IrSeI (space group P63mc, hexagonal) / vdW-DF3-opt2 / atomic volume 24.5 Å³/atom
Sr2(O2)Cl2 (space group C2/m, monoclinic) / HSE06 / theoretical minimum vertical gap between the valence and conduction bands 5.37 eV
TiV2C (space group P4/nmm, tetragonal) / r2SCAN+rVV10 / net spin moment 0.00 μ_B/atom
La2CeO4S (space group R-3m) / PBEsol, fully quasi-harmonic / direction-averaged CLTE (PBEsol, full QHA, T = 300 K) 11.1 10⁻⁶/K